Task: estimate the HSE06 + a hydrogenic model with r2SCAN's band mass result for a sulfur substitutional on antimony in Al4Sb3As in P-43m (ordered phase of the alloy) (remark: spin-orbit coupling matters here, and is left out; this method missed its lab check).
Answer: trap level Et − Ev (0/+) 1.40 eV and trap depth Ec − Et (0/+) 0.02 eV

Task: estimate the PBEsol ΔSCF on HSE06 geometries result for an O atom (bonded to 3 Zr at 2.06 to 2.29 Å; 3.2 Å from the defect's centre; 5.8 Å into the amorphous ZrO2 from the other interface) at an O vacancy (charge +1; spin moment 1 μB; 5.7 Å into the amorphous ZrO2 from the interface) in a stack of a-ZrO2/a-Al2O3 stack (remark: atoms' shifts narrowly missed their lab check; one small model of the interface; the mean of any spin-split line).
Answer: O 1s binding energy shift relative to the average inside the defect-free amorphous ZrO2 -0.06 eV

Task: estimate the optB88-vdW//rev-vdW-DF2 result for the reaction SiH4* → SiH3* + H* on Si-terminated NbSi2(10-12) precovered with 3.9 N(CH3)2 per nm² (1.53 nm² cell) (remark: the same calculation in rev-vdW-DF2 missed its lab check on clean surfaces' barriers; the layer rearranges into a higher form than its reference, and a lower one may exist; any barrier to entering the layer is left out).
Answer: ETS relative to the gas-phase reactant -0.14 eV

Q: What does LAK + Landauer transport give for Ni at the Σ5 (001) twist grain boundary in fcc Cu (substituting for Cu, 1.56 solute atoms per nm²) (remark: the same calculation in r2SCAN missed its lab check on pure metals' clean boundaries; the solute hardly binds there; the solute's site lies off the boundary plane; may not be converged)?
A: The ΔRA relative to the clean boundary is 0.018 fΩ m², the AR is 0.174 fΩ m², the mean probability of electron backscattering at the interface is 16.1 % and the ballistic Landauer conductance per unit area is 0.9259 ×10¹⁵ S/m².

Task: estimate the DD-PBE0 on HSE06 geometries result for a pair made of an oxygen-site vacancy and a calcium substitutional on hafnium in m-hafnium oxide (charge +1, spin 1/2, on the O site with 3 Hf at a mean 2.08 Å, about C1 symmetry, nucleus: O with 3 Hf at 2.02 to 2.15 Å, 2.93 Å from the atom with the most spin) (remark: this charge is never the stable one).
Answer: isotropic hyperfine interaction with the oxygen-17 nucleus -3.34 MHz, uniaxial hyperfine constant b of the oxygen-17 nucleus (A∥ = a + 2b) -4.42 MHz, ¹⁷O quadrupolar coupling constant CQ -0.94 MHz and atomic spin population (Voronoi partitioning) 0.024 electrons

Q: What does DFT (r2SCAN) give for brittle cleavage along a (100) sheet of Ni solutes occupying Ti lattice sites in TiN (titanium nitride) in Fm-3m (areal density of Ni 2.79 per nm² (1 every 4 planar primitive cells), neutral cell, cut across a 2.12 Å interlayer gap, mixed Ti/N termination on each face)?
A: The rigid-body separation energy E_sep at a crack opening of 0.25 Å is 0.447 J m⁻², the rigid-body separation energy E_sep at a crack opening of 0.38 Å is 0.834 J m⁻², the rigid-body separation energy E_sep at a crack opening of 0.45 Å is 1.049 J m⁻², the rigid-body separation energy E_sep at a crack opening of 0.65 Å is 1.623 J m⁻², the rigid-body separation energy E_sep at a crack opening of 0.9 Å is 2.215 J m⁻² and the rigid-body separation energy E_sep at a crack opening of 1.4 Å is 2.912 J m⁻².

Task: estimate the G0W0@ωB97X-D3(BJ)//ωB97X-D3(BJ) result for gaseous AlMe2F (name: fluorodimethylaluminium).
Answer: electron binding energy of occupied level 1, numbered downward from the highest with degenerate levels taken together 10.6 eV

Task: estimate the RPBE//r2SCAN+rVV10 result for the reaction AlCl3(g) → AlCl2* + Cl* (dissociative adsorption; the two halves go to the two atoms of one dimer) at whichever two nearby dimer atoms give the lowest path (bare Ge and bare Ge) on clean Ge(001)-2×1 (2.56 nm² cell) (remark: r2SCAN+rVV10 missed its lab check on barriers; the saddle may be that of another motion).
Answer: energy barrier measured from the adsorbed state 0.44 eV, apparent barrier referenced to separated reactants -0.43 eV, activation energy for the back reaction -0.11 eV and ΔE‡_overall, largest rise from any state to a subsequent one 0.56 eV

Task: estimate the DFT (PBEsol) result for an isolated Ni adatom at the B-type step (triangular microfacet) on Ru(0001) (remark: the same calculation in r2SCAN+rVV10 missed its lab check on barriers).
Answer: Ed on the upper terrace (hop mechanism) 0.303 eV, barrier to adatom hopping along the ascending step edge, on the lower terrace side 0.520 eV, descent saddle-point energy for the hop mechanism, relative to the upper-edge adsorption site 0.565 eV, ESB for a descending hop (descent transition state relative to terrace transition state) 0.383 eV, step-descent barrier by exchange, from the upper step edge 1.006 eV and ΔEES for the exchange mechanism, ETS(descent) − ETS(terrace) 0.825 eV

Q: What does rev-vdW-DF2 give for the reaction Si3H8* → SiH3SiHSiH3* + H* on Si-terminated C54-TiSi2(111) precovered with 5.9 I per nm² (1.36 nm² cell) (remark: this method missed its lab check on clean surfaces' barriers; the layer has a lower arrangement that the search missed; it binds differently on the clean surface; the clean surface's value is doubtful)?
A: The transition-state destabilisation relative to the clean surface, both energies referenced to the gas (positive = less stable) is 1.39 eV.

Q: What does hybrid DFT (HSE06) give for a calcium substitutional on gallium in GaAl3P4 (gallium aluminum phosphide) in P-43m (ordered phase of the alloy) (remark: not converged with the cell's size; not checked against measurements)?
A: The full width at half maximum of the emission band at 300 K for electron capture at charge 0 is 0.29 eV.

Q: What does rev-vdW-DF2 give for OH* on Si-terminated Mo3Si(110) precovered with 14.8 Si*/nm² (1.35 nm² of surface per periodic cell) (remark: the layer has a lower arrangement that the search missed)?
A: The Bader charge on the adsorbate (net) is -0.80 e, the ΔWF on adsorption is -0.22 eV and the largest harmonic frequency of the adsorbed species is 3705 cm-1.

Q: What does HSE06 on r2SCAN geometries give for InGaZnO4 in the R3m structure with 11.1% Pb occupancy of the Zn positions (dopant density 1.4×10²¹ cm⁻³) (crystalline, Ga and Zn in distinct layers, ordered neutral dopants, lattice constants fixed at pristine r2SCAN values, SOC neglected) (remark: not checked against measurements; the conduction band edge is ill-defined)?
A: The doping-induced shift of the lowest level of the split conduction band edge is -1.597 eV, the Bloch spectral weight of the lowest-lying level of the split CB edge is 33 %, the energy shift on doping of the second-lowest component of the split conduction band minimum is 0.499 eV and the CB-edge spectral weight in the 2nd-lowest split level is 66 %.

Task: estimate the DFT (r2SCAN) result for an O atom (neighbours Zn at 1.88 Å (which has 4 O), Zn at 2.01 Å (4 O), In at 2.17 Å (4 O), In at 2.38 Å (4 O); 2.62 Å from the defect) at an O vacancy holding one H (charge -1; as H on metal; the missing O was bonded to 1 In, 1 Ga and 2 Zn; nearest metals Ga at 1.9 Å, Zn at 2.1 Å, In at 2.4 Å, Zn at 2.6 Å and In at 3.3 Å) in amorphous InGaZnO_x (In/Ga/Zn molar ratio 1/1/4) (remark: such values missed their lab check; a learned potential made the glass; it may ionize in a larger cell; metals trap two of the electrons, and in HSE06 such forms are almost never as stable as charge +1).
Answer: C_Q (e²qQ/h) of ¹⁷O -1.91 MHz and EFG asymmetry parameter η 0.82

Q: What does ωB97M-V with measured sublimation enthalpies give for Mo(C6H6)2(g) + 15 O2(g) → Mo(s) + 12 CO2(g) + 6 H2O(g) (remark: this method missed its lab check)?
A: The 298 K reaction enthalpy is -66.31 eV.

Q: What does r2SCAN+rVV10 give for the reaction Ge-Ge + NH3 → Ge-NH2 + H-Ge of one molecule with one Ge-Ge bond in glassy GeSe (product, at a typical 2.64 Å Ge–Ge bond, attacked Ge bonded to 2 Se and 1 Ge, leaving Ge to 2 Se and 2 Ge at 109°, 111° and 131° to the bond) (remark: a learned potential made the glass; other bonds change too)?
A: The Bader charge on Ge at the site of attack is 1.30 e, the Bader charge on the leaving Ge atom is 0.53 e, the QTAIM charge of the molecule's N atom is -1.36 e and the Bader charge on the transferred H atom is -0.25 e.

Q: What does PBEsol on r2SCAN geometries give for Au at an Ru site in a-Ru70Ta30 (mean of the per-site values) (remark: the same calculation in r2SCAN missed its lab check; a learned potential made the glass; only 2 sites gave a value; sites were chosen for an easy hop of the host's atom)?
A: The activation energy of the vacancy hop relative to that of Ru itself (difference in barriers minus vacancy binding) is -0.59 eV.

Task: estimate the optB88-vdW//rev-vdW-DF2 result for the reaction Sc(N(CH3)2)* + H* → Sc* + HN(CH3)2* on Sc/Si-terminated ScSi(010) (axes c < a < b) (remark: the same calculation in rev-vdW-DF2 missed its lab check; the saddle is only one stage's, and another may be higher; DFT didn't follow the whole path).
Answer: activation energy relative to the separately adsorbed reactants 1.79 eV

Task: estimate the B3LYP-D4/C-PCM result for the second transition state in the aqueous oxidation of the Si-Ge bond of SiH(GeH3)(OH)-GeH3 (a cluster model of SiGe) by H2O2 with NH3 (3 further explicit waters, etchant at 1 mol/L, its parts already together, multistep oxidation; at this point: Ge-O forms, Si-Ge breaks, O-O breaks and H transfer).
Answer: Si-Ge bond distance (bond to the leaving group) 2.568 Å and imaginary frequency magnitude 409 cm-1

Q: What does r2SCAN on HSE06 geometries give for a platinum substitutional on aluminum in wurtzite aluminum nitride in P6_3mc (charge -1, spin 1, about Cs symmetry, nucleus: Pt with 4 N at 2.11 to 2.17 Å, part of the defect and with the most spin) (remark: transition-metal guests' couplings missed their lab check; much of the isotropic part may be the PAW potential's error; the orbital term is left out, and may be large; in a test radical the isotropic part was over 25% off the all-electron value)?
A: The ¹⁹⁵Pt isotropic hyperfine constant is -361 MHz.

Task: estimate the hybrid DFT (HSE06) result for an O atom (bonded to 1 Si at 1.68 Å and 2 Al at 1.89 to 1.97 Å; 2.3 Å from the defect's centre; 0.6 Å into the amorphous SiO2 from the interface) at an O vacancy with added H (charge -1; 1.4 Å into the amorphous Al2O3 from the interface) in a stack of amorphous Al2O3 on amorphous SiO2 (remark: one small model of the interface; includes a wider rearrangement of the stack).
Answer: ground-state IAO charge of O -0.88 e

Q: What does DD-PBE0 on r2SCAN geometries give for one additional Co atom in an amorphous SiOₓ network with x = 1.5 (defect charge +2, EF at mid-gap, mean over cells (lowest-energy site in each)) (remark: not checked against measurements; the glass is a bond-switching model; this method may prefer other sites)?
A: The dissolution energy with respect to a free Co atom is 1.46 eV.

Task: estimate the DD-RSH-CAM result for a manganese substitutional on gallium in cubic gallium phosphide (remark: may be too deep; less sure for a partly filled d or f shell; this method missed its lab check).
Answer: trap level Et − Ev (-/0) 0.38 eV and trap depth Ec − Et (-/0) 1.94 eV
When GaP (F-43m) is measured, the defect level above the valence band is 400 meV, or 0.4 eV (for Mn, acceptor, Ga site) and the defect level above the valence band is 400 meV (for Mn, acceptor, Mn3+ (d4)).

Q: What does r2SCAN-D4//rev-vdW-DF2 give for the sublimation 1/3 Ga3(CH2SiMe3)6(N3)3(s) → GaC8H22N3Si2(g) (CH2SiMe3 has SMILES C[Si](C)(C)[CH2-]) (molecular crystal in the P-1 structure, primitive cell of 2 formula units) (remark: the same calculation in rev-vdW-DF2 missed its lab check on differences between like compounds)?
A: The static energy of sublimation ΔE_sub, phonons and molecular vibrations excluded is 147.5 kJ/mol and the heat of sublimation at 298 K (approximated as static energy − 2RT) is 142.5 kJ/mol.

Q: What does r2SCAN+rVV10 give for interstitial Mo in orthorhombic Sb2Se3 in Pnma?
A: The d_min(Mo–Se), q = -4 is 2.60 Å.

Q: What does DFT (r2SCAN) give for interstitial Ge in ZrSiO4 in I41/amd (in the lowest form on its migration path) (remark: depends on the cell's size; a rival form or path lies close; not checked against measurements)?
A: The P_min (q = +4, EF at VBM), lowest principal value of the elastic dipole tensor Pij (P > 0 for expansion) is 20.3 eV, the elastic dipole P_mid (intermediate eigenvalue, positive for outward expansion of the crystal), charge +4, EF = VBM is 23.2 eV and the largest elastic dipole eigenvalue at charge +4, Fermi energy at the valence-band maximum (positive if the lattice expands) is 26.8 eV.

Task: estimate the r2SCAN on r2SCAN+rVV10 geometries result for an F atom (bonded to Ta; F-Ta 1.88 Å; one of 4 alike) of intact adsorbed TaF5 on H-terminated Si(111) (one H per top-layer Si atom) (θ = 0.87 nm⁻²).
Answer: Bader atomic charge q(F) in the electronic ground state -0.65 e, Bader charge on core-ionised F, counting the hole's positive charge 0.05 e and increase in the adsorbate's Bader electron population with the core hole (an overestimate of the charge transfer) 0.12

Task: estimate the DFT (PBEsol) result for a single Ti adatom on monolayer h-BN under 3% of biaxial tension (remark: the same calculation in r2SCAN+rVV10 missed its lab check on barriers; a closer site of lower spin may have been missed).
Answer: hopping barrier along the easiest diffusion direction 0.310 eV

Task: estimate the rev-vdW-DF2 result for the reaction Si3H8* → SiH3SiH2* + SiH3* on Si-terminated CoSi2(111) precovered with 0.7 iPr-dad per nm² (1.49 nm² cell, iPr-dad: 1,4-diisopropyl-1,4-diazabutadiene).
Answer: Si–Si distance at the transition state (breaking bond) 2.58 Å, modulus of the imaginary harmonic frequency of the transition structure on a rigid slab 168 cm-1, net atomic Bader charges summed over the adsorbate in the transition state -0.07 e and ZPE(TS) − ZPE(reactant state) -0.03 eV

Q: What does r2SCAN-D4/SMD//B3LYP-D4 give for the aqueous cleavage of the Si-O bond of Si(OH)3-OAl(OH)3⁻ (a cluster model of a silicate of Al) by water (helped by H3PO4) (3 added explicit waters, c(etchant) = 1 mol/L, along the associative path) (remark: this method missed its lab check; the change with temperature is unreliable; the metal has fewer neighbors than in many solids, so may react far more easily than its film; the metal may hold too few waters; forms with a further bridge, which can be much lower, were left out)?
A: The log10(k_Eyring/s⁻¹) per bond at 80 °C with 1 mol/L etchant is 2.6 and the log10(k_Eyring/s⁻¹) per bond at 160 °C with 1 mol/L etchant is 3.6.

Q: What does DFT (r2SCAN) give for an O atom (neighbours In at 2.10 Å (which has 6 O), In at 2.11 Å (6 O), Zn at 2.14 Å (5 O), In at 2.18 Å (4 O); 2.85 Å from the defect) at an O vacancy holding one H (charge 0; as H on metal; the missing O was bonded to 2 In and 1 Zn; nearest metals In at 2.1 Å, In at 2.2 Å, Zn at 2.8 Å, In at 3.5 Å and Zn at 3.7 Å) in amorphous In-Zn oxide (In:Zn = 2:1) (remark: a learned potential made the glass; it may ionize in a larger cell; this form is never the stable one in HSE06)?
A: The site-projected s spin magnetisation (PAW sphere) is 0.008 electrons and the p component of the local spin magnetization in the PAW sphere is 0.058 electrons.

Task: estimate the HSE06-D3(BJ)//r2SCAN+rVV10 result for the reaction Ni* + 2 F* + 2 SiI4(g) → Ni vacancy + NiI2(g) + 2 SiFI3(g) at a top Ni atom (originally bonded to 5 F) on NiF2(110) surface (simulation cell with a 1.20 nm² cross-section parallel to the surface) (remark: r2SCAN+rVV10 missed its lab check on which materials etch).
Answer: overall reaction energy per atom removed 2.72 eV